Formula; Symmetry; Case; Method; Result
PtNiGe2(010) slab; P21/m, No. 11; 5.4 Å thick film; PBEsol; work function 4.73 eV
Zr3O2; R-3c; (10-11) surface, 6.9 Å film; r2SCAN+D3(BJ); work function 2.94 eV
PtAu(100) slab; Cmmm, No. 65; 9.7 Å thick film; HSE06; work function 5.01 eV
Ta3Mo2Fe(110) slab; P4/mmm, No. 123; 6.7 Å thick film; r2SCAN; net moment 0.31 μB/atom